According to DFT-LDA, HfZrCl8 (P2) (remark: doubtful: it includes the strain energy of another functional's geometry) has an enthalpy of mixing ΔH_mix from the P2/c end members HfCl4 and ZrCl4 of -0.134 meV atom⁻¹.